{"formula": "ordered Ba0.5Ca0.5N6", "sg": "Pm, no. 6", "xc": "r2SCAN+SOC", "enthalpy of formation [eV per atom]": -0.18}